reaction Ru(acac)2(CO)2* → Ru(acac)(CO)2* + acac* on Ru(0001) precovered with 5.7 NH per nm², 1.59 nm² cell, acac: acetylacetonate by rev-vdW-DF2 (remark: DFT didn't follow the whole path) => TS Ru···O distance (bond cleavage) 2.46 angstrom, magnitude of the TS imaginary frequency with the slab atoms held fixed 32 cm⁻¹, total net Bader charge of the adsorbed species in the TS geometry -1.37 e, ΔZPE‡ (forward) -0.04 eV